DFT results

compound & symmetry & case & method & remark & result \\
\hline
the gas-phase abstraction RuF5 + H → RuF4 + HF & - & - & r2SCAN-D4//ωB97X-D3(BJ) & the same calculation in ωB97M-V missed its lab check on activation energies & activation enthalpy at 298 K (from separated reactants, quintet path) -49.7 kJ/mol \\
aqueous conversion of [Zn(C6H5O7)(H2O)3]⁻ (octahedral, singlet, ligand bound by 1 alcohol OH and 2 carboxyl O, protonated at coordinated alcohol O) to [Zn(C6H5O7)(H2O)4]⁻ (octahedral, singlet, ligand bound by 1 alcohol OH and 1 carboxyl O, protonated at coordinated alcohol O) & - & balanced by liquid water; ligand, in any protonation state: citrate & ωB97M-V/SMD//B3LYP-D4 with 12 explicit outer waters and a learned potential's vibrations & not checked against measurements; unsure by about 10 kJ/mol & standard free energy change ΔG° at 25 °C 10.0 kJ mol⁻¹ \\
free-standing (-111) slab of monoclinic (P21/c) HfO2 with 6 cation layers & - & 2×1 cell, bare, doped with 1 Si for Hf per 87 Å² cell, dopants in the outermost cation layer & r2SCAN on r2SCAN+rVV10 geometries & the same calculation in r2SCAN+rVV10 missed its lab check & energy of segregation from the middle of the slab (negative if exothermic) -1.262 eV per Si \\
diamond cubic silicon & - & interstitial F adjacent to an Au substitutional, total magnetic moment 1 μB for q = +1 and 2 μB for q = 0 & DD-r2SCAN & it has rearranged away from the named sites; the spin is unsure; from an extrapolated curve; such barriers missed their lab check, and real ones can be far lower & height of the crossing point above the initial-state minimum in the configuration coordinate diagram, hole capture at q = 0 0.13 eV \\
an adlayer of NH3 on Mo/Si-terminated tetragonal MoSi2(110) & - & 1.25 nm² cell & harmonic free energies on r2SCAN+rVV10//rev-vdW-DF2 & not checked against measurements; rough, and ignores reactions & equilibrium areal density of the adsorbate at 200 °C and a NH3 pressure of 10 Pa 0.8 per nm²; equilibrium areal density of the adsorbate at 300 °C and a NH3 pressure of 10 Pa 0.0 per nm²; equilibrium areal density of the adsorbate at 400 °C and a NH3 pressure of 10 Pa 0.0 per nm² \\
a-InZnO (In:Zn = 1:1) & - & In atom (bonded to 6 O; 3.75 Å from the defect) at interstitial H (charge -1; as H on metal; nearest metals In at 1.8 Å, In at 2.0 Å, In at 2.9 Å, In at 2.9 Å and In at 3.0 Å) & HSE06 on r2SCAN geometries & such values missed their lab check, which had only other elements; a learned potential made the glass; usually not the lowest form at this charge & ¹¹⁵In C_Q -140 MHz \\
gaseous PhNO2⁺ & - & doublet, cation of: nitrobenzene & ωB97X-D3(BJ) & - & Hirshfeld atomic charge of each O -0.14 e; Hirshfeld atomic charge of N 0.23 e; net Hirshfeld charge on the carbon atom carrying no hydrogen atoms 0.05 e; lowest CH Hirshfeld group charge 0.11 e; Hirshfeld charge of the most positive CH group 0.22 e; spin population (Hirshfeld) of each oxygen atom 0.00 \\
rhombohedral Bi2Te3 & R-3m & interstitial B & HSE & - & distance between B and its nearest neighbor Te in the +3 charge state 2.27 angstrom; distance between B and its nearest neighbor Te in the +1 charge state 2.29 angstrom \\
Si-terminated bare CoSi2(111) surface (outermost trilayer Si-Co-Si) & - & Sn atom (bonded to 4 N, and to Co and Si of the surface) of intact adsorbed Sn(NMe2)4, surface coverage 0.91 nm⁻² & r2SCAN ΔSCF on r2SCAN+rVV10 geometries & not checked against measurements; partly dissociated, with a bond stretched by over 18%; at best metastable, as a reacted form is lower & core-level Sn 3d5/2 binding-energy shift (relative to Sn bonded to 4 N in gaseous Sn(NMe2)4, after adding the adsorbate-free surface's work function) -0.03 eV; initial-state part of the Sn 3d5/2 shift (relative to Sn bonded to 4 N in gaseous Sn(NMe2)4, after adding the adsorbate-free surface's work function) 2.33 eV; final-state (screening) part of the Sn 3d5/2 shift (relative to Sn bonded to 4 N in gaseous Sn(NMe2)4, after adding the adsorbate-free surface's work function) -2.36 eV \\
α-cristobalite SiO2(101) with 4.9 single silanols per nm² & - & reaction O-MoCl4* + HCOOH → O-MoCl3(O2CH)* + HCl (co-reactant's ligand exchange; following O-H* + MoCl5 → O-MoCl4* + HCl; the grafted Mo is bonded to one O of the surface), 1.63 nm² cell & transition-state theory on rev-vdW-DF2//r2SCAN+rVV10 & r2SCAN+rVV10 missed its lab check on barriers; a lower path may exist & lg(k/s⁻¹), adsorbed state → TS, at 300 °C 7.1; lg(k/s⁻¹), adsorbed state → TS, at 400 °C 8.0 \\
In-Ga-Zn oxide (amorphous, 1:3:6 metal atomic ratio) & - & O atom (bonded to 1 In and 2 Zn; 3.23 Å from the defect) at an O vacancy (charge 0; the missing O was bonded to 2 Ga and 1 Zn; nearest metals Ga at 1.3 Å, Ga at 1.3 Å, Zn at 3.0 Å, Zn at 3.0 Å and Zn at 3.5 Å) & r²SCAN & not checked against measurements; a learned potential made the glass; includes a lasting rearrangement of the glass; with the core hole its sign may differ & initial-state chemical shift of the O 1s binding energy from its mean in the defect-free film -0.67 eV; initial-state chemical shift of the O 1s XPS binding energy from the same atom's defect-free value -0.23 eV \\
gaseous CF2Cl2⁻ & - & doublet, much stretched, anion of: dichlorodifluoromethane & ωB97X-D3(BJ) & - & zero-point energy 0.277 eV; ω_min (harmonic) 68 cm^-1; highest harmonic vibrational frequency 1121 cm^-1 \\
unimolecular decomposition of CF2Cl2(g) to CF2Cl(g) and Cl(g) & - & - & ωB97M-V//ωB97X-D3(BJ) & not checked against measurements & bond dissociation energy at 0 K 3.51 eV \\
Gd/Nb co-substituted HfO2 (monoclinic, P21/c) with cation fractions of 6.25% and 6.25%, respectively & - & fully relaxed, single Hf28Gd2Nb2O64 SQS & GGA-PBEsol & not checked against measurements; 4f levels left out & computed VBM–CBM gap (counting any defect levels) 3.03 eV \\
the gas-phase dissociative electron attachment e⁻ + MgCp(NCO) → MgCp⁻ + NCO & - & - & B2GP-PLYP-D3(BJ)//ωB97X-D3(BJ) & not checked against measurements & thermodynamic threshold (T = 0 K) 4.04 eV \\
stack of α-In2Se3-type In2S3 (fourfold side up), α-In2Se3-type In2S3 (fourfold side down) and α-In2Se3-type In2S3 (fourfold side down) (bottom to top) in AcBbA BaAcB AbBcA stacking & - & bottom-up stacking notation, uppercase anions & optB86b-vdW & not checked against measurements; rough, as the gap is nearly or fully closed; a negative gap means that bands overlap & computed VBM–CBM gap -0.04 eV \\